Calculated properties

Na₄CaFe₃P₄O₁₆ in P2₁/c | a learned potential, harmonic, on a structure that the potential relaxed and DFT didn't | frequency of the softest zone-centre optic mode with a machine-learning interatomic potential (negative when imaginary) 86 1/cm | maximum phonon frequency at Γ from a machine-learned interatomic potential (no NAC) 1179 1/cm | lowest phonon frequency at cell-doubling wavevectors from a machine-learning potential (negative if imaginary) 57 1/cm | wavenumber of the largest imaginary mode from a machine-learned force field (written as negative, 0 if absent) 0 1/cm | phonon ω_max (MLIP) 1185 1/cm | first moment of the normalised phonon DOS from a machine-learned potential 438 1/cm
Na₃CaFe₂(PO₄)₃ in C2/c | a learned potential, harmonic, on a structure that the potential relaxed and DFT didn't | frequency of the softest zone-centre optic mode with a machine-learning interatomic potential (negative when imaginary) 44 1/cm | maximum phonon frequency at Γ from a machine-learned interatomic potential (no NAC) 1162 1/cm | lowest phonon frequency at cell-doubling wavevectors from a machine-learning potential (negative if imaginary) -7 1/cm | phonon ω_max (MLIP) 1189 1/cm